First-principles data

crystal & space group & theory & elastic Debye temperature [K] & expt. \\
\hline
Ba$_4$BiTe$_2$Br & I4/mmm & DFT-PBEsol & 163.7 & - \\
BaSnO$_3$ & Cmcm & DFT-PBEsol & 418.5 & BaSnO3 (Pm-3m): Debye temperature 522 K (ceramic, from elastic constants, 95% dense, ultrasonic pulse-echo) \\
Ge$_3$C & R3m & GFN1-xTB (tight binding) & 300.3 & - \\
GaAlWO$_6$ & P$\bar{3}$1c & DFT-PBEsol & 583.7 & - \\